intermetallic Fe4Co3Ga (space group R-3m) by DFT (PBE) => volume 11.7 Å^3/atom
bismuth (space group C2/c) by r2SCAN+rVV10 => formation enthalpy 0.08 eV per atom
AgYMgTe3 (silver yttrium magnesium telluride) (space group R3m) by DFT (r2SCAN) => net spin moment 0.00 μB per atom
ThIrCl (thorium iridium chloride) (space group P-3m1) by r2SCAN+rVV10 => calculated density 9.79 g/cm^3, energy relative to the most stable decomposition products 108 meV/atom, atomization energy per atom 6.62 eV per atom
brucite-type cobalt hydroxide by hybrid DFT (HSE06) => volume 8.3 Å^3/atom
sodium pyrosilicate (space group P1) by a learned potential, on a structure that the potential relaxed and DFT didn't => equilibrium volume V_0 from ML force field relaxation only (no DFT relaxation) 12.65 Å^3/atom, MLIP formation energy (MLIP-relaxed structure, no DFT relaxation) -2.462 eV per atom, machine-learned force field energy above the hull of competing phases (MLFF-optimised geometry, not optimised by DFT) 37 meV/atom [experiment: Na6Si2O7 (phase not stated): formation enthalpy = -3632 kJ/mol, or -2.5095 eV/atom (298 K)]
intermetallic Rh2In3 (space group I4/mmm) by the learned potential PET-MAD, at its own relaxed structure and not DFT's => relaxed volume (MLIP only) 18.34 Å^3/atom, formation energy (MLIP relaxation, no DFT) -0.380 eV per atom, energy relative to competing phases after MLIP-only relaxation 101 meV/atom
BaSi5PN9 (space group Cm), gap: G0W0, wavelength: 589, thickness: 500 by G₀W₀@r2SCAN => one-shot GW gap E_g to which the spectrum is adjusted 6.02 eV
CsPb2I5 (cesium lead iodide) (space group I4/mcm) by r2SCAN+rVV10 => relative Pb(s) contribution to the VB-edge states 4 %
cesium uranate (space group I4/mmm) by DFT (r2SCAN) => r2SCAN electronic dielectric constant 3.80
Na13Zn4As3 (sodium zinc arsenide) (space group P-6m2) by DFT (PBE) => formation enthalpy -0.20 eV per atom
As2F2FeMnSr2 (space group P4_2/nmc) by DFT (r2SCAN) (remark: the magnetic order is undecided) => largest site-resolved magnetic moment 3.82 μ_B, spontaneous magnetization 0.08 T, Fermi-level spin polarization magnitude 100 %, energy change from FM to the most stable non-FM ordering -288.9 meV per magnetic atom
CrTiSiO5 (space group C2/c) by r2SCAN+U => largest site-resolved magnetic moment 2.39 μ_B, spontaneous magnetization 0.00 T, energy change from FM to the most stable non-FM ordering -111.5 meV per magnetic atom
NaAuF2 (sodium gold fluoride) (space group R-3m) by DFT (r2SCAN) => formation enthalpy -1.89 eV per atom
GdIrP (gadolinium iridium phosphide) (space group I4_1md) by DFT (r2SCAN) => formation enthalpy -1.30 eV per atom
K4NiGe4 (potassium nickel germanide) (space group I-4) by hybrid DFT (HSE06) => calculated smallest valence-to-conduction band separation at the same k-point 0.43 eV